Simulation summary

BaZnAgGe2 (#119); PET-OMAD-S (machine-learned potential); bulk modulus K: 61 GPa
CaPbSSe (#160); r2SCAN (remark: without LO-TO splitting); maximum zone-center phonon frequency (no LO-TO splitting): 217 cm⁻¹
Rb2MoI4Br2 (#139); MACE-MPA-0 (machine-learned potential) (remark: doubtful: it relaxed to a cell whose proportions differ from the given one's by over 8%); lowest optical-branch frequency at the BZ center (negative for an imaginary mode): -25.96 cm⁻¹
Rb2PdHg2Cl8 (C2/m), +0.75% shear strain between [010] and [001]; r2SCAN (remark: without LO-TO splitting); maximum zone-center phonon frequency (no LO-TO splitting): 342 cm⁻¹
NaLiTeO4 (#82); MACE-MPA-0 (machine-learned potential) (remark: doubtful: it relaxed to a cell whose proportions differ from the given one's by over 8%); bulk modulus K: 31 GPa
Ga5AlN2P4 (#156), -0.8% biaxial strain in the (11-20) plane; PET-OMat-S+D3(BJ) (machine-learned potential); average volume per atom: 17.0 A^3/atom
Cs2AgTlCl2F4 (I4/mmm); r2SCAN; electron effective mass m*: 0.48 m₀
ZnCd4SSe4 (Imm2), +4.5% shear strain between [100] and [010]; HSE06; lowest optical-branch frequency at the BZ center (negative for an imaginary mode): 36.65 cm⁻¹
Nb2Mo3 (#166), at 2 GPa; PET-OMAD-S (machine-learned potential); average volume per atom: 16.0 A^3/atom
aluminum orthovanadate (AlVO4) (#216), at 6 GPa; PBEsol; lowest optical-branch frequency at the BZ center (negative for an imaginary mode): -135.3 cm⁻¹
Be2ZnCdTe4 (Pc); PBEsol; enthalpy of formation: -0.35 eV atom⁻¹
Mg6In2N (Fm-3m); HSEsol; calculated E_gap: 0.00 eV